Relaxed structures from a DFT study of these cases:
- C on O's site with added H near the interface of amorphous Al2O3 on amorphous InGaZnO4
- C on O's site near the interface of amorphous Al2O3 on amorphous InGaZnO4

They can include metastable forms and reference structures, such as a clean host or a free molecule. Learned potentials proposed many of the starting structures, and made any amorphous part.

A periodic cell (Al52CGa20HIn20O157Zn20, charge +2, net moment 1 μB), relaxed in r2SCAN:
271
Lattice="11 0 0 0 11 0 0 0 25.6374" pbc="T T T"
O 7.524 9.483 0.243
Ga 8.298 3.722 0.291
O 0.287 9.913 0.268
In 2.519 3.891 0.463
Zn 6.919 0.267 0.698
Zn 3.541 0.513 0.693
O 5.694 7.169 0.708
Ga 5.761 5.279 1.024
In 9.384 9.114 1.012
O 8.953 5.319 1.071
In 10.934 6.135 1.145
In 3.562 7.491 1.092
O 5.842 3.223 1.157
O 1.383 7.698 1.163
O 3.869 5.275 1.417
O 9.023 2.654 1.649
Zn 10.922 2.906 1.615
O 3.338 9.785 1.639
O 3.073 2.189 1.662
O 0.391 0.988 1.759
Zn 1.444 9.609 1.873
O 0.934 4.452 2.149
O 5.831 0.361 2.41
O 9.562 7.595 2.507
O 8.768 10.623 2.456
Ga 5.786 2.201 2.611
O 6.338 5.438 2.887
Zn 8.439 5.844 2.901
Ga 10.337 0.317 3.089
O 4.168 7.527 3.126
Zn 4.282 4.829 3.311
Ga 2.755 2.026 3.441
Zn 8.823 2.897 3.549
O 0.367 9.74 3.539
In 4.259 9.798 3.519
O 0.85 6.692 3.75
O 7.081 2.217 3.939
O 4.506 2.845 3.875
O 9.737 4.578 3.991
Ga 0.836 4.823 4.015
Ga 10.598 8.024 3.983
In 7.317 10.875 4.07
O 2.936 0.375 4.18
In 6.032 7.135 4.211
Zn 2.657 7.116 4.282
O 6.08 9.2 4.262
O 1.52 2.999 4.394
O 10.021 1.415 4.543
O 2.928 5.207 4.628
O 8.01 6.749 4.941
Zn 1.611 10.209 5.038
O 2.943 8.826 5.122
Ga 5.497 2.282 5.438
O 8.662 10.023 5.475
O 6.272 0.674 5.79
Zn 0.195 2.625 5.753
O 10.544 8.093 5.804
In 9.079 5.099 5.932
H 7.833 2.655 6.026
O 0.489 4.893 6.036
O 5.042 6.802 6.052
O 6.263 3.914 6.194
C 7.557 3.638 6.426
In 2.674 4.046 6.351
In 8.536 8.188 6.543
In 9.749 0.367 6.559
O 4.025 2.309 6.574
O 0.845 10.722 6.757
Zn 0.347 6.652 6.866
In 3.924 8.304 6.908
Zn 2.716 0.891 7.169
O 9.866 2.405 7.181
O 1.52 2.53 7.257
Zn 5.47 5.502 7.355
O 4.094 10.361 7.358
O 9.345 6.391 7.578
O 1.786 7.724 7.639
In 6.31 10.799 7.653
O 6.945 8.748 7.753
O 3.914 4.522 7.987
Ga 0.861 9.336 8.005
O 8.367 0.324 8.174
In 8.103 2.482 8.511
Ga 4.356 2.726 8.526
O 6.063 1.93 8.58
O 10.169 9.109 8.707
In 0.212 3.044 8.865
O 4.31 8.243 9.022
O 3.349 1.161 9.134
O 6.242 5.839 9.136
Zn 8.39 5.588 9.153
Ga 3.903 10.157 9.285
O 2.016 9.745 9.425
O 9.285 3.903 9.527
O 10.958 1.11 9.613
Zn 2.315 7.519 9.586
In 6.384 8.146 9.693
O 5.725 10.401 9.779
O 1.658 3.934 10.018
In 9.362 10.93 10.07
Zn 1.684 0.528 10.154
Ga 10.038 7.944 10.204
O 4.546 3.414 10.346
Ga 4.86 5.248 10.343
O 8.32 7.183 10.305
O 0.525 6.919 10.377
Zn 6.077 1.291 10.517
O 8.055 1.536 10.555
O 3.371 6.385 10.687
Ga 2.881 3.055 11.191
O 9.806 9.39 11.376
In 1.147 5.313 11.636
O 2.199 1.45 11.712
In 9.131 2.792 11.833
O 3.443 9.361 11.779
Ga 4.297 7.511 11.939
O 5.959 8.5 11.939
O 5.557 5.939 11.961
Zn 7.627 6.335 12.086
O 5.228 1.226 12.209
O 10.921 3.65 12.259
O 8.146 4.556 12.404
Zn 5.027 10.336 12.424
O 2.845 4.303 12.512
O 10.106 1.018 12.76
Ga 0.933 1.266 13.026
Ga 9.848 8.998 13.192
O 8.351 7.793 13.275
Ga 2.326 9.104 13.283
Zn 4.359 4.938 13.435
O 0.582 8.276 13.417
O 3.323 7.344 13.459
O 0.511 5.628 13.638
Ga 5.927 2.048 13.662
O 7.792 2.186 13.71
Ga 6.731 8.466 13.804
O 1.568 10.747 13.851
O 5.878 3.855 13.973
Al 0.047 3.993 14.083
Al 7.744 4.079 14.061
O 6.263 10.214 14.059
O 0.978 2.505 14.329
Al 0.639 6.995 14.664
O 9.529 9.952 14.7
In 9.314 1.073 14.815
O 9.418 3.773 14.849
O 7.482 5.608 15.024
O 3.163 9.247 15.052
O 5.75 7.627 15.216
O 5.317 1.47 15.346
O 4.154 5.711 15.33
Al 3.678 7.524 15.304
Al 1.988 10.454 15.595
O 2.008 6.784 15.698
O 10.235 7.258 15.673
Al 6.178 10.952 15.67
O 3.082 3.418 15.81
Al 5.848 5.715 15.832
O 0.67 4.277 16.047
Al 1.423 2.527 16.073
Al 2.465 5.064 16.071
Al 8.658 6.514 16.057
O 7.811 0.348 16.219
Al 9.87 8.992 16.208
O 2.273 1.006 16.286
O 0.555 9.661 16.346
Al 4.606 2.778 16.396
O 8.19 8.258 16.364
O 10.547 1.878 16.483
Al 9.818 3.576 16.675
O 5.767 4.111 16.748
O 5.546 9.764 16.793
Al 6.527 8.235 16.941
O 8.93 5.151 17.19
O 8.083 2.817 17.256
O 3.966 7.68 17.284
O 6.65 6.404 17.369
Al 7.284 4.33 17.627
O 2.781 10.193 17.709
Al 7.895 1.162 17.785
O 2.523 5.227 17.841
O 4.317 1.956 17.916
Al 4.222 9.317 17.863
O 1.555 2.589 18.045
Al 2.662 1.071 18.129
Al 1.052 9.606 18.05
Al 2.744 6.889 18.331
O 10.165 9.104 18.427
O 10.334 3.523 18.495
Al 10.895 1.79 18.623
Al 1.166 4.311 18.637
O 1.384 7.971 18.564
O 6.486 0.541 18.658
O 9.328 0.812 18.747
O 6.74 8.512 18.722
O 0.878 0.204 18.82
O 0.131 5.759 18.883
Al 9.466 5.062 19.199
Al 7.208 6.797 19.151
Al 10.705 7.449 19.245
O 7.466 4.762 19.332
O 8.951 6.855 19.311
Al 5.124 1.536 19.468
Al 9.485 10.287 19.619
O 4.563 9.358 19.652
Al 6.389 9.983 19.8
O 3.352 0.919 19.884
O 3.464 6.749 19.943
O 1.888 4.242 20.339
O 0.451 1.913 20.436
O 5.958 6.408 20.366
O 5.986 2.822 20.46
O 8.009 10.165 20.507
Al 0.978 0.199 20.704
Al 4.845 7.778 20.75
Al 6.158 4.64 20.785
O 5.577 0.371 20.892
O 9.763 4.729 20.931
O 2.092 9.773 20.86
Al 3.77 10.509 20.942
O 0.105 7.501 20.983
O 10.463 10.332 21.049
Al 2.948 5.483 21.055
Al 1.297 2.999 21.467
O 6.196 8.795 21.491
O 4.379 4.597 21.655
Al 6.59 1.675 21.818
Al 0.044 5.801 21.792
Al 1.67 8.176 21.762
O 3.608 8.206 22.027
O 1.808 6.278 22.147
Al 7.601 9.623 22.139
O 8.263 2.337 22.247
O 7.198 4.855 22.299
Al 8.882 4.18 22.376
O 0.987 0.47 22.531
O 2.684 2.461 22.512
O 0.408 3.961 22.621
O 3.869 10.933 22.766
Al 4.133 3.381 22.92
Al 10.615 10.229 22.851
O 7 0.108 23.031
O 9.069 9.079 22.996
O 5.6 2.401 23.138
O 9.793 5.938 23.097
Al 2.461 0.849 23.305
O 0.779 8.858 23.282
Al 6.597 5.761 23.697
O 5.035 6.432 23.692
Al 4.135 7.892 23.651
Al 5.35 10.815 23.748
Al 9.281 7.461 23.762
Al 8.683 1.688 23.861
O 9.998 0.519 24.203
O 9.308 3.525 24.213
O 7.584 7.168 24.216
Al 0.086 3.944 24.313
O 5.332 9.115 24.28
O 4.052 3.487 24.698
O 2.823 8.016 24.799
O 2.146 0.54 24.977
Al 5.697 2.62 25.015
Al 1.041 8.391 25.016
O 6.712 4.607 25.087
O 5.185 0.796 25.247
O 7.494 1.946 25.183
O 0.998 5.156 25.196
O 10.27 7.669 25.232
Al 6.533 8.206 25.214
O 0.585 2.589 25.35
Al 0.437 0.745 25.504

A periodic cell (Al52CGa20HIn20O157Zn20, charge +2, net moment 1 μB), relaxed in r2SCAN:
271
Lattice="11 0 0 0 11 0 0 0 25.6374" pbc="T T T"
O 7.561 9.459 0.247
O 0.307 9.871 0.247
Ga 8.307 3.678 0.259
In 2.547 3.873 0.494
Zn 6.903 0.223 0.707
Zn 3.559 0.492 0.692
O 5.715 7.136 0.681
Ga 5.789 5.253 1.032
O 8.982 5.28 0.994
In 9.414 9.073 1.031
In 10.96 6.098 1.095
In 3.601 7.474 1.112
O 5.888 3.191 1.19
O 1.417 7.662 1.151
O 3.911 5.247 1.464
O 9.005 2.62 1.628
Zn 10.91 2.832 1.575
O 3.401 9.762 1.644
O 0.404 0.931 1.708
O 3.085 2.161 1.657
Zn 1.507 9.592 1.831
O 0.881 4.394 2.13
O 5.891 0.322 2.425
O 9.629 7.507 2.484
Ga 5.883 2.147 2.646
O 8.83 10.493 2.566
Zn 8.458 5.795 2.813
O 6.427 5.452 2.887
Ga 10.408 0.258 3.08
O 4.278 7.55 3.135
Ga 2.834 1.989 3.443
Zn 4.425 4.763 3.359
Zn 8.866 2.834 3.539
O 0.442 9.675 3.495
In 4.377 9.8 3.521
O 0.947 6.607 3.73
O 4.584 2.77 3.898
Ga 10.696 7.946 3.936
O 7.146 2.146 4.011
O 9.674 4.588 3.988
Ga 0.712 4.757 3.978
O 2.986 0.334 4.189
In 7.493 10.867 4.248
Zn 2.753 7.054 4.271
In 6.117 7.15 4.263
O 6.201 9.216 4.296
O 10.059 1.451 4.398
O 1.584 2.99 4.368
O 3.174 5.221 4.699
O 8.09 6.858 5.027
Zn 1.663 10.112 4.997
O 3.036 8.767 5.138
Ga 5.597 2.22 5.488
Zn 0.148 2.413 5.674
O 10.704 8.079 5.75
O 8.796 10.178 5.817
O 6.304 0.6 5.873
In 8.974 5.074 5.922
O 0.531 4.809 5.951
O 6.25 3.873 6.104
In 2.61 3.916 6.188
O 5.225 6.764 6.168
O 4.03 2.271 6.563
In 8.758 8.245 6.645
O 0.989 10.662 6.747
Zn 0.456 6.555 6.752
In 3.991 8.218 6.939
C 7.22 4.16 6.966
Zn 2.763 0.782 7.092
O 9.768 2.414 7.139
In 9.891 0.28 7.201
O 1.479 2.419 7.168
H 4.478 4.941 7.396
Zn 6.463 6.093 7.439
O 4.165 10.283 7.395
O 9.557 6.341 7.551
O 1.891 7.59 7.592
In 6.369 10.718 7.734
O 7.001 8.6 7.809
O 3.777 4.531 7.927
Ga 0.961 9.187 7.873
In 7.938 2.615 8.445
O 8.278 0.332 8.53
Ga 4.303 2.64 8.477
O 10.211 9.019 8.458
O 5.939 1.791 8.587
In 0.208 3.008 8.755
O 3.268 1.103 9.099
O 4.271 8.21 9.089
O 10.857 0.954 9.302
Zn 8.914 5.652 9.252
O 6.091 6.023 9.326
Ga 3.879 10.106 9.304
O 1.978 9.656 9.391
O 9.404 3.868 9.582
Zn 2.295 7.506 9.582
In 6.36 8.166 9.786
O 5.686 10.347 9.888
Zn 1.577 0.467 10.004
O 1.611 3.901 9.966
Ga 10.058 8.083 10.105
O 4.461 3.413 10.258
O 0.462 6.935 10.331
O 8.39 7.2 10.28
Ga 4.756 5.256 10.366
In 9.277 0.273 10.516
Zn 5.975 1.334 10.518
O 7.877 1.845 10.62
O 3.224 6.34 10.765
Ga 2.816 3.001 11.126
O 9.805 9.449 11.333
O 2.066 1.4 11.576
In 1.197 5.347 11.61
In 9.108 3.078 11.728
O 3.434 9.344 11.778
O 5.436 5.905 12.017
Zn 7.523 6.426 12.037
Ga 4.238 7.482 11.979
O 5.938 8.437 12.005
O 5.171 1.23 12.235
O 10.935 3.712 12.263
O 10.047 1.061 12.449
Zn 5.027 10.324 12.392
O 2.821 4.19 12.501
O 8.108 4.7 12.457
Ga 0.861 1.252 12.934
Ga 9.826 8.976 13.144
O 8.323 7.829 13.264
Ga 2.293 9.118 13.264
Zn 4.313 4.86 13.447
O 0.551 8.28 13.395
O 3.237 7.357 13.481
O 0.586 5.633 13.638
Ga 5.936 2.035 13.666
O 7.805 2.219 13.714
Ga 6.711 8.479 13.85
O 1.499 10.758 13.807
O 5.868 3.838 13.986
Al 0.04 4.02 14.084
Al 7.713 4.119 14.08
O 6.252 10.235 14.064
O 0.812 2.418 14.307
O 9.527 10.023 14.613
Al 0.632 7.01 14.653
In 9.28 1.129 14.806
O 9.396 3.83 14.844
O 7.434 5.635 15.042
O 3.112 9.271 15.041
O 5.706 7.643 15.233
O 4.113 5.717 15.314
Al 3.629 7.541 15.311
O 5.316 1.481 15.357
O 10.195 7.289 15.619
Al 1.929 10.472 15.56
O 1.968 6.803 15.734
Al 6.165 10.963 15.684
O 3.047 3.41 15.761
Al 5.802 5.743 15.844
Al 1.377 2.518 16.044
O 0.658 4.268 15.99
Al 2.437 5.064 16.051
Al 8.63 6.534 16.051
Al 9.827 9.032 16.126
O 7.809 0.347 16.22
O 2.237 1.008 16.264
O 8.155 8.297 16.317
O 0.5 9.688 16.329
Al 4.577 2.791 16.385
O 10.499 1.892 16.474
Al 9.783 3.592 16.671
O 5.724 4.137 16.758
O 5.519 9.775 16.798
Al 6.505 8.252 16.951
O 8.051 2.836 17.235
O 8.915 5.173 17.183
O 3.944 7.687 17.276
O 6.641 6.424 17.373
Al 7.258 4.354 17.62
O 2.745 10.199 17.699
Al 7.882 1.179 17.782
O 2.505 5.217 17.822
O 4.284 1.964 17.902
Al 4.186 9.326 17.859
O 1.526 2.592 18.021
Al 1.011 9.61 18.038
Al 2.633 1.07 18.116
Al 2.719 6.883 18.317
O 10.316 3.532 18.482
O 1.367 7.975 18.544
O 10.158 9.114 18.453
O 6.469 0.555 18.641
Al 10.877 1.801 18.635
Al 1.16 4.311 18.644
O 6.746 8.524 18.721
O 0.857 0.213 18.811
O 9.31 0.832 18.752
O 0.125 5.761 18.879
Al 9.456 5.068 19.201
Al 7.203 6.808 19.158
Al 10.698 7.457 19.248
O 7.46 4.769 19.326
O 8.946 6.859 19.313
Al 5.104 1.543 19.455
O 4.553 9.359 19.64
Al 9.478 10.303 19.622
Al 6.38 9.992 19.796
O 3.334 0.918 19.873
O 3.453 6.745 19.927
O 1.9 4.232 20.328
O 0.453 1.917 20.433
O 5.977 2.823 20.445
O 5.949 6.408 20.362
O 7.999 10.181 20.503
Al 0.979 0.197 20.699
Al 4.837 7.778 20.741
Al 6.152 4.638 20.785
O 2.089 9.765 20.847
O 5.564 0.375 20.876
O 9.765 4.718 20.924
Al 3.765 10.508 20.933
Al 2.954 5.479 21.049
O 0.109 7.492 20.981
O 10.459 10.341 21.05
Al 1.317 2.99 21.464
O 6.193 8.798 21.471
O 4.38 4.588 21.654
Al 6.584 1.672 21.804
Al 0.05 5.787 21.79
Al 1.676 8.166 21.756
O 3.611 8.197 22.023
O 1.813 6.27 22.139
Al 7.605 9.612 22.129
O 8.261 2.321 22.224
O 7.202 4.843 22.291
Al 8.885 4.161 22.369
O 1.001 0.463 22.524
O 2.698 2.453 22.515
O 0.427 3.959 22.606
Al 10.622 10.213 22.846
O 3.88 10.919 22.756
Al 4.142 3.379 22.932
O 7.007 0.099 23.017
O 9.072 9.055 22.979
O 5.604 2.391 23.134
O 9.799 5.919 23.09
Al 2.476 0.837 23.301
O 0.794 8.845 23.272
Al 4.153 7.879 23.645
Al 6.602 5.741 23.696
O 5.044 6.415 23.663
Al 5.361 10.803 23.74
Al 8.681 1.651 23.832
Al 9.29 7.441 23.755
O 10.001 0.484 24.18
O 9.324 3.492 24.181
O 7.596 7.143 24.212
Al 0.108 3.904 24.298
O 5.362 9.1 24.269
O 4.069 3.472 24.713
O 2.852 8.003 24.801
O 2.168 0.5 24.968
Al 5.716 2.607 25.023
Al 1.067 8.365 25.004
O 6.704 4.568 25.075
O 5.199 0.779 25.242
O 7.503 1.92 25.16
O 1.041 5.108 25.179
O 10.293 7.641 25.217
Al 6.559 8.191 25.21
O 0.593 2.543 25.319
Al 0.454 0.702 25.477

A periodic cell (Al52CGa20HIn20O157Zn20, charge +2, net moment 1 μB), relaxed in r2SCAN:
271
Lattice="11 0 0 0 11 0 0 0 25.6374" pbc="T T T"
O 7.562 9.469 0.22
O 0.316 9.894 0.249
Ga 8.315 3.726 0.283
In 2.547 3.883 0.455
Zn 6.964 0.252 0.644
Zn 3.557 0.503 0.676
O 5.714 7.172 0.686
Ga 5.795 5.288 1.001
In 9.42 9.093 0.993
O 5.892 3.22 1.111
O 8.972 5.316 1.075
In 10.959 6.121 1.143
In 3.587 7.477 1.08
O 1.411 7.683 1.149
O 3.905 5.267 1.396
O 3.08 2.172 1.637
O 9.047 2.647 1.628
Zn 10.953 2.88 1.585
O 3.379 9.771 1.62
O 0.409 0.966 1.729
Zn 1.483 9.595 1.851
O 0.951 4.427 2.138
O 5.927 0.322 2.392
O 8.821 10.588 2.442
Ga 5.886 2.163 2.53
O 9.611 7.585 2.494
O 6.367 5.44 2.868
Zn 8.45 5.874 2.894
Ga 10.389 0.283 3.075
O 4.202 7.527 3.119
Zn 4.363 4.778 3.281
Ga 2.846 2.019 3.434
Zn 8.931 2.884 3.538
O 0.423 9.719 3.525
In 4.279 9.766 3.512
O 0.89 6.666 3.725
O 4.616 2.813 3.769
O 7.172 2.224 3.887
O 9.787 4.587 4.005
Ga 0.836 4.803 3.999
Ga 10.645 8.008 3.975
In 7.377 10.771 4.043
O 2.971 0.351 4.153
Zn 2.687 7.087 4.261
In 6.015 7.089 4.272
O 6.073 9.168 4.318
O 1.598 2.994 4.387
O 10.084 1.407 4.506
O 3.047 5.201 4.607
O 8.027 6.767 4.894
Zn 1.645 10.205 5.043
O 2.963 8.797 5.124
Ga 5.783 2.272 5.264
O 8.759 9.973 5.426
Zn 0.26 2.604 5.743
O 6.449 0.661 5.787
O 10.596 8.06 5.792
In 8.967 5.048 5.9
O 0.626 4.867 6.021
O 6.24 3.88 6.148
O 5.062 6.729 6.147
O 4.109 2.2 6.239
In 2.665 4.05 6.293
In 9.734 0.399 6.516
In 8.592 8.17 6.543
O 0.849 10.715 6.743
H 4.456 2.815 6.917
C 7.4 3.944 6.864
Zn 0.354 6.602 6.854
In 3.918 8.269 6.91
O 9.922 2.422 7.14
Zn 2.777 0.881 7.192
O 1.624 2.493 7.258
O 4.108 10.353 7.365
Zn 5.516 5.415 7.457
O 9.417 6.364 7.554
O 1.788 7.7 7.643
In 6.312 10.779 7.646
O 6.984 8.73 7.741
O 4.032 4.173 7.929
Ga 0.86 9.321 7.975
O 8.361 0.355 8.136
In 8.02 2.528 8.434
O 5.95 1.817 8.7
O 10.158 9.107 8.679
In 0.238 3.006 8.847
Ga 4.332 2.649 8.998
O 4.288 8.213 9.013
Zn 8.502 5.535 9.125
O 3.313 1.093 9.187
O 6.134 5.873 9.259
Ga 3.907 10.104 9.296
O 2.007 9.714 9.423
O 0.01 1.084 9.614
O 9.342 3.844 9.565
Zn 2.302 7.531 9.602
In 6.379 8.101 9.671
O 5.746 10.298 9.775
In 9.383 10.931 9.996
O 1.639 3.955 10.052
Zn 1.69 0.466 10.24
Ga 10.008 7.956 10.182
O 8.323 7.13 10.279
O 0.5 6.942 10.37
O 8.092 1.52 10.52
Ga 4.848 5.296 10.504
Zn 6.209 1.082 10.59
O 4.45 3.49 10.629
O 3.346 6.418 10.749
O 9.775 9.401 11.35
Ga 2.714 3.133 11.378
In 1.043 5.378 11.662
O 2.178 1.452 11.773
In 9.145 2.812 11.776
O 3.411 9.386 11.802
Ga 4.28 7.55 11.988
O 5.941 8.51 11.964
O 5.531 5.971 12.103
Zn 7.641 6.336 12.101
O 5.235 1.189 12.207
O 10.938 3.635 12.271
O 8.136 4.548 12.396
Zn 4.984 10.322 12.501
O 2.704 4.402 12.663
O 10.076 1.022 12.761
Ga 0.887 1.239 13.064
Ga 9.828 9.025 13.173
O 8.346 7.805 13.268
Ga 2.295 9.103 13.313
O 0.553 8.283 13.418
Zn 4.322 4.944 13.486
O 3.285 7.368 13.487
O 0.334 5.663 13.641
Ga 5.908 2.042 13.657
O 7.765 2.182 13.689
Ga 6.721 8.46 13.811
O 1.544 10.739 13.884
O 5.85 3.846 13.98
Al 0.028 3.991 14.098
Al 7.727 4.064 14.052
O 6.254 10.208 14.083
O 0.957 2.497 14.343
Al 0.59 7.004 14.675
O 9.517 9.97 14.69
In 9.286 1.098 14.81
O 9.395 3.726 14.854
O 7.478 5.603 15.016
O 3.157 9.257 15.075
O 5.739 7.625 15.223
O 5.303 1.469 15.347
Al 3.655 7.53 15.322
O 4.14 5.723 15.358
Al 1.982 10.457 15.626
O 1.978 6.776 15.68
O 10.215 7.276 15.711
Al 6.169 10.957 15.685
O 3.074 3.424 15.808
Al 5.843 5.72 15.829
O 0.658 4.282 16.029
Al 1.414 2.53 16.08
Al 2.45 5.066 16.071
Al 8.634 6.525 16.071
O 7.804 0.353 16.224
Al 9.848 9.012 16.199
O 2.275 1.016 16.293
Al 4.598 2.783 16.395
O 8.166 8.28 16.351
O 0.534 9.672 16.354
O 10.543 1.876 16.503
Al 9.803 3.568 16.68
O 5.761 4.116 16.747
O 5.53 9.768 16.801
Al 6.511 8.241 16.94
O 8.924 5.148 17.185
O 8.075 2.815 17.262
O 3.947 7.682 17.286
O 6.661 6.407 17.36
Al 7.279 4.33 17.624
O 2.763 10.194 17.704
Al 7.891 1.162 17.791
O 2.509 5.23 17.838
O 4.314 1.962 17.918
Al 4.204 9.319 17.864
O 1.552 2.598 18.046
Al 2.658 1.078 18.132
Al 1.033 9.607 18.057
Al 2.733 6.887 18.338
O 10.159 9.108 18.441
O 10.331 3.527 18.494
Al 10.888 1.792 18.615
Al 1.16 4.313 18.644
O 1.377 7.973 18.565
O 6.481 0.536 18.653
O 6.734 8.508 18.721
O 0.873 0.21 18.818
O 9.322 0.817 18.754
O 0.128 5.762 18.883
Al 7.207 6.797 19.149
Al 9.463 5.063 19.195
Al 10.7 7.451 19.245
O 7.466 4.763 19.328
O 8.948 6.855 19.307
Al 5.124 1.533 19.466
O 4.558 9.356 19.648
Al 9.484 10.294 19.623
Al 6.386 9.98 19.797
O 3.35 0.916 19.881
O 3.464 6.747 19.941
O 1.893 4.243 20.337
O 0.451 1.917 20.431
O 5.957 6.403 20.359
O 5.998 2.815 20.451
O 8.006 10.165 20.503
Al 0.978 0.203 20.699
Al 4.848 7.775 20.743
Al 6.164 4.634 20.776
O 2.088 9.771 20.849
O 5.577 0.366 20.885
O 9.771 4.725 20.923
Al 3.768 10.502 20.937
O 0.107 7.497 20.982
O 10.463 10.338 21.049
Al 2.956 5.48 21.054
Al 1.306 2.996 21.461
O 6.201 8.788 21.48
O 4.388 4.588 21.643
Al 6.607 1.663 21.806
Al 0.054 5.794 21.784
Al 1.675 8.174 21.754
O 3.614 8.212 22.017
O 1.816 6.278 22.142
Al 7.608 9.613 22.132
O 8.28 2.333 22.238
O 7.209 4.85 22.284
Al 8.893 4.18 22.368
O 0.995 0.471 22.524
O 2.695 2.457 22.502
O 0.423 3.963 22.612
Al 10.626 10.224 22.846
O 3.875 10.928 22.756
Al 4.147 3.373 22.906
O 7.006 0.098 23.015
O 9.081 9.073 22.986
O 5.614 2.392 23.12
O 9.801 5.928 23.087
Al 2.472 0.847 23.294
O 0.792 8.854 23.272
Al 4.151 7.891 23.636
Al 6.613 5.765 23.675
O 5.049 6.431 23.665
Al 9.298 7.455 23.748
Al 5.359 10.811 23.73
Al 8.716 1.693 23.849
O 10.013 0.507 24.196
O 9.329 3.521 24.205
O 7.598 7.17 24.191
Al 0.108 3.937 24.304
O 5.349 9.113 24.266
O 4.074 3.48 24.683
O 2.843 8.006 24.786
O 2.166 0.522 24.962
Al 5.719 2.609 24.987
Al 1.063 8.375 25.002
O 6.744 4.621 25.065
O 5.206 0.789 25.235
O 7.517 1.936 25.159
O 1.02 5.144 25.191
O 10.294 7.65 25.216
Al 6.554 8.206 25.194
O 0.609 2.573 25.323
Al 0.459 0.727 25.488
